DFT results

A Li-for-Zn substitution in IGZO in #10 (Cs-symmetry configuration with q = -1, row-wise Ga–Zn order) was studied in RPBE at r2SCAN's lattice, where its ⟨d(Li–O)⟩ over 4 O neighbors of the defect Li equals 1.944 angstrom.